Simulation summary

Compound & Symmetry & Case & Functional & Remark & Result \\
\hline
Cd$_{2}$S$_{3}$Te$_{3}$Zn$_{4}$ & Cm & (001) biaxial strain, ε = +3% & r²SCAN & - & maximum distance from Te to its first-shell neighbors 2.841 Å; strain along the (001) plane normal -3.196 % \\
Al$_{3}$In$_{2}$NP$_{4}$ & Cm & (010) biaxial strain, ε = +2% & HSE06@PBE & - & theoretical minimum direct band gap 1.129 eV \\
ordered W$_{0.25}$Mo$_{0.75}$S$_{2}$ & P6$_{3}$/mmc & - & PBE+D3(BJ) & - & formation energy per atom -0.99 eV atom⁻¹ \\
ordered Zr$_{0.5}$Hf$_{0.5}$Ge & Immm & - & GGA-PBEsol & doubtful: it includes the strain energy of another functional's geometry & formation energy per atom -0.60 eV atom⁻¹ \\
ordered ZrMo$_{0.5}$W$_{0.5}$Fe$_{4}$ & P3m1 & - & GGA-PBEsol & doubtful & net magnetic moment μ 0.16 μ_B/atom \\
Ti3Hf2C2N3 & Imm2 & +2% biaxial strain in the (001) plane, other dimensions held & MACE-MPA-0 (machine-learned potential) & - & energy relative to the unstrained structure 17.08 meV per atom; mean biaxial stress (tension positive) 12.13 GPa \\
MgGeN2 & P3m1 & - & MACE-MPA-0+D3(BJ) (machine-learned potential) & - & average volume per atom 12.2 Å3/atom \\
CoF$_{11}$KZr$_{2}$ & C2/m & - & r²SCAN & - & largest local spin magnetic moment μ$_{spin}$ 2.800 μB \\